First-principles data

| Formula | Symmetry | System | Functional | Remark | Result |
|---|---|---|---|---|---|
| (100)-oriented Co₂NiSi₆ surface | I4/mmm | film thickness 3.8 Å | DFT (PBE) | - | mean nearest-neighbour (NN) spacing 2.294 Å; extent of the slab's atomic coordinates along the surface normal 2.097 Å; shortest interatomic distance 2.273 Å |
| PbSb2O6-type SrSb2O6 | P-31m | (11-20) surface, 10.7 Å film | DFT (PBE) | - | mean nearest-neighbour (NN) spacing 2.035 Å; extent of the slab's atomic coordinates along the surface normal 10.10 Å; shortest interatomic distance 1.862 Å |
| rock-salt ZnO | Fm-3m | (110) surface, 7.7 Å film | DFT (PBE) | - | mean nearest-neighbour (NN) spacing 2.087 Å; extent of the slab's atomic coordinates along the surface normal 6.001 Å; shortest interatomic distance 2.063 Å |
| (110)-oriented YCu surface | Pm3̄m | film thickness 4.8 Å | DFT (PBEsol) | - | mean nearest-neighbour (NN) spacing 2.721 Å; extent of the slab's atomic coordinates along the surface normal 2.565 Å; shortest interatomic distance 2.721 Å |
| (110)-oriented zinc blende TaC surface | - | film thickness 13.6 Å | r2SCAN meta-GGA | - | mean nearest-neighbour (NN) spacing 2.054 Å; extent of the slab's atomic coordinates along the surface normal 12.01 Å; shortest interatomic distance 2.009 Å |
| (0001)-oriented TaGeSi surface | P3₂12 | film thickness 6.6 Å | DFT (PBEsol) | - | mean nearest-neighbour (NN) spacing 2.619 Å; extent of the slab's atomic coordinates along the surface normal 4.767 Å; shortest interatomic distance 2.535 Å |
| (110)-oriented chalcopyrite Ga₂PAs surface | - | film thickness 5.9 Å | DFT (PBEsol) | - | mean nearest-neighbour (NN) spacing 2.365 Å; extent of the slab's atomic coordinates along the surface normal 4.492 Å; shortest interatomic distance 2.321 Å |
| Ta₂AsP | - | film with its surfaces parallel to the (112̄0) planes, roughly 10 Å in thickness, outermost As sites occupied by Si | DFT (PBEsol) | - | mean nearest-neighbour (NN) spacing 2.492 Å; geometric thickness (center to center of the outermost atoms) 8.439 Å; substituent–host nearest-neighbor distance in the film 2.523 Å |
| Al5P3As2 | Imm2 | (100) surface, 5.9 Å film | DFT (PBEsol) | - | mean nearest-neighbour (NN) spacing 2.369 Å; extent of the slab's atomic coordinates along the surface normal 4.456 Å; shortest interatomic distance 2.328 Å |
| (112̄0)-oriented Gd₂O₂Se surface | P3̄m1 | film thickness 3.9 Å | DFT (PBEsol) | - | mean nearest-neighbour (NN) spacing 2.275 Å; extent of the slab's atomic coordinates along the surface normal 2.309 Å; shortest interatomic distance 2.114 Å |
| CsSi | Cmcm | (001) surface, 7.8 Å film | DFT (PBEsol) | - | mean nearest-neighbour (NN) spacing 2.987 Å; extent of the slab's atomic coordinates along the surface normal 7.391 Å; shortest interatomic distance 2.199 Å |
| Ti2C | Fd-3m | (001) surface, 6.5 Å film | DFT (PBE) | - | mean nearest-neighbour (NN) spacing 2.081 Å; extent of the slab's atomic coordinates along the surface normal 4.441 Å; shortest interatomic distance 2.063 Å |
| (110)-oriented B2 HfCo surface | Pm3̄m | film thickness 8.9 Å | DFT (PBE) | - | mean nearest-neighbour (NN) spacing 2.598 Å; extent of the slab's atomic coordinates along the surface normal 6.710 Å; shortest interatomic distance 2.520 Å |
| (112̄0)-oriented TaNbC₂ surface | P6̄m2 | film thickness 6.1 Å | DFT (PBEsol) | - | mean nearest-neighbour (NN) spacing 2.099 Å; extent of the slab's atomic coordinates along the surface normal 4.415 Å; shortest interatomic distance 2.024 Å |
| (112̄0)-oriented Na₃LiS₄ surface | P6̄m2 | film thickness 4.3 Å | DFT (PBEsol) | - | mean nearest-neighbour (NN) spacing 2.377 Å; extent of the slab's atomic coordinates along the surface normal 2.521 Å; shortest interatomic distance 2.147 Å |
| (010)-oriented GaAlB₂N₄ surface | Cm | film thickness 4.2 Å | DFT (PBEsol) | - | mean nearest-neighbour (NN) spacing 1.573 Å; extent of the slab's atomic coordinates along the surface normal 3.081 Å; shortest interatomic distance 1.443 Å |
| (100)-oriented LaNi₂Ge₂ surface | I4/mmm | film thickness 6.2 Å | DFT (PBEsol) | - | mean nearest-neighbour (NN) spacing 2.457 Å; extent of the slab's atomic coordinates along the surface normal 4.301 Å; shortest interatomic distance 2.253 Å |
| (100)-oriented ScPO₄ surface | I4̄ | film thickness 5.7 Å | DFT (PBE) | - | mean nearest-neighbour (NN) spacing 1.621 Å; extent of the slab's atomic coordinates along the surface normal 2.490 Å; shortest interatomic distance 1.542 Å |
| (101̄0)-oriented HfN surface | P6₃/mmc | film thickness 8.1 Å | DFT (PBEsol) | - | mean nearest-neighbour (NN) spacing 2.195 Å; extent of the slab's atomic coordinates along the surface normal 6.775 Å; shortest interatomic distance 2.161 Å |
| (110)-oriented zinc blende InSb surface | F4̄3m | film thickness 11.7 Å | r2SCAN meta-GGA | - | mean nearest-neighbour (NN) spacing 2.827 Å; extent of the slab's atomic coordinates along the surface normal 9.823 Å; shortest interatomic distance 2.807 Å |
| (010)-oriented Au₂S₃ surface | Fdd2 | film thickness 7.1 Å | DFT (PBEsol) | doubtful | mean nearest-neighbour (NN) spacing 2.306 Å; shortest interatomic distance 2.230 Å |
| W₂SSe₃ | P2/m | ultrathin sheet, 2 monolayers | PBE+D3(BJ) | - | mean nearest-neighbour (NN) spacing 2.472 Å; geometric thickness (center to center of the outermost atoms) 9.680 Å; average interlayer spacing 6.299 Å |
| MnCoPdNi | Pmm2 | (110) surface, 6.4 Å film | DFT (PBEsol) | - | mean nearest-neighbour (NN) spacing 2.442 Å; extent of the slab's atomic coordinates along the surface normal 4.505 Å; shortest interatomic distance 2.369 Å |
| WCrSi4 | Cmmm | (100) surface, 9.0 Å film | DFT (PBE) | doubtful | mean nearest-neighbour (NN) spacing 2.491 Å; extent of the slab's atomic coordinates along the surface normal 6.874 Å; shortest interatomic distance 2.431 Å |
| GeBi₂Te₄ | R3m | ultrathin sheet, 2 monolayers | rev-vdW-DF2 | - | mean nearest-neighbour (NN) spacing 3.034 Å; geometric thickness (center to center of the outermost atoms) 25.31 Å; average interlayer spacing 14.05 Å |
| (010)-oriented Co₄HfZrSi₄ surface | C2/m | film thickness 5.6 Å | DFT (PBE) | - | mean nearest-neighbour (NN) spacing 2.335 Å; extent of the slab's atomic coordinates along the surface normal 4.054 Å; shortest interatomic distance 2.181 Å |
| Au | - | (111) film, about 12 Å thick, with Ag for the outermost Au | DFT (PBEsol) | - | mean nearest-neighbour (NN) spacing 2.872 Å; geometric thickness (center to center of the outermost atoms) 9.386 Å; substituent–host nearest-neighbor distance in the film 2.864 Å |
| (100)-oriented TiCrSi₂ surface | Imm2 | film thickness 8.9 Å | DFT (PBEsol) | doubtful | mean nearest-neighbour (NN) spacing 2.428 Å; extent of the slab's atomic coordinates along the surface normal 7.421 Å; shortest interatomic distance 2.394 Å |
| (010)-oriented TiPtSi surface | Pnma | film thickness 5.7 Å | DFT (PBEsol) | - | mean nearest-neighbour (NN) spacing 2.440 Å; extent of the slab's atomic coordinates along the surface normal 4.101 Å; shortest interatomic distance 2.314 Å |
| (100)-oriented Ni₃Sn surface | Pmmn | film thickness 4.2 Å | DFT (PBEsol) | - | mean nearest-neighbour (NN) spacing 2.486 Å; extent of the slab's atomic coordinates along the surface normal 2.580 Å; shortest interatomic distance 2.433 Å |
| YScO3 | R3c | (11-20) surface, 5.5 Å film | DFT (PBEsol) | - | mean nearest-neighbour (NN) spacing 2.067 Å; extent of the slab's atomic coordinates along the surface normal 4.507 Å; shortest interatomic distance 1.989 Å |
| InGaAl2N4 | P3m1 | (11-20) surface, 8.1 Å film | DFT (PBE) | - | mean nearest-neighbour (NN) spacing 1.905 Å; extent of the slab's atomic coordinates along the surface normal 7.153 Å; shortest interatomic distance 1.780 Å |